Computed values

Q: What does PBEsol on r²SCAN geometries give for Zr migration by the vacancy mechanism in TiSi2 (space group Cmcm) (on Ti's site, paired with a vacancy of Ti, axes a < c < b) (remark: not checked against measurements; an upper bound; activation energies built on it missed their lab check)?
A: The migration energy along [001] is 5.72 eV, the upper-bound migration barrier for diffusion in the (010) plane is 6.36 eV, the upper bound on the barrier to 3D long-range migration, Em is 7.41 eV and the highest saddle-point energy for solute jumps, relative to the most stable solute–vacancy pair is 4.18 eV.